Calculations on triple perovskite Os₂Ba₃NaO₉ with r²SCAN yield a maximum ρλ over the transport axes of 172 ×10⁻¹⁶ Ω m² and a current spin polarization of 100 %. With r²SCAN, we obtain for Cs₂Pu₃O₁₄Se₂ (space group P1̄, No. 2) a valence band effective density of states Nv at room temperature of 2.6e+20 cm^-3, an energy separation to the next valence band of the same spin of 0.07 eV and an energy separation between the spin-up and spin-down valence-band maxima of 0.48 eV. Calculations on Ca2Au5Sn (space group I4mm) with r²SCAN yield an electronic density of states at the Fermi level N(EF) of 0.38 per eV per atom. Calculations on FrK2TaTe4 (space group I-42m) with HSE06 yield a calculated minimum direct energy gap of 1.91 eV, a calculated SOC-corrected band gap of 1.79 eV and a calculated min. direct gap (incl. SOC) of 1.79 eV. Calculations on francium nickel selenide (Fr₂Ni₃Se₄) (space group Fmmm, No. 69) with r2SCAN+rVV10 shifted to the HSE06 gap yield a refractive index n along [100] at λ = 589 nm of 2.90, a refractive index n along [010] at λ = 589 nm of 2.90 and a refractive index nc at 589 nm of 2.71. Calculations on Ta₂WAu intermetallic (space group Cmmm, No. 65) with r²SCAN yield a calculated SOC-corrected band gap of 0.00 eV. With r²SCAN, we obtain for CaAuAs (space group P63/mmc) (remark: metallic, and in good metals electrons carry most of the heat) a K/G of 2.18, a longitudinal speed of sound of 3.80 km s⁻¹, a vt of 2.03 km s⁻¹, an average sound speed v_avg of 2.27 km s⁻¹, a Debye temperature (ΘD) of 239 K and a minimal lattice thermal conductivity (k_min) of 0.55 W m⁻¹ K⁻¹. With r²SCAN, we obtain for gold mercury phosphide (Au₄HgP₁₀) (space group R3m, No. 160) a ħω_p (intraband, unscreened) of 2.86 eV, a smallest principal value of unscreened ħω_p of 2.79 eV, a lowest volume plasmon energy Ep of 16.43 eV, a solar absorptance at zero transmittance of 61 %, a visible light transmittance of a 10 nm film of 42 % and a hyperbolic bandwidth of 0.00 eV. With r²SCAN, we obtain for lithium cadmium antimonide (Li₂CdSb) (space group Fm3̄m, No. 225) an average volume per atom of 19.4 Å3/atom. Calculations on Cs₂CrCl₄ (cesium tetrachlorochromate(II)) (space group Cmce, No. 64) with r2SCAN + SOC yield a magnetocrystalline anisotropy constant of 0.00 MJ/m³, an anisotropy energy E_ani of 0.00 meV per magnetic atom and a spin magnetization of 0.21 T. With r²SCAN, we obtain for MnIrZn2 (space group Fm-3m) a L* of 79, an a* of 1, a b* value of -5 and a C* of 5. Calculations on lutetium palladium arsenide (LuPdAs) (space group P6̄2m, No. 189) with r²SCAN yield a R at λ = 450 nm of 44 %, a R at λ = 550 nm of 43 %, a R at λ = 633 nm of 48 % and a R at λ = 650 nm of 48 %.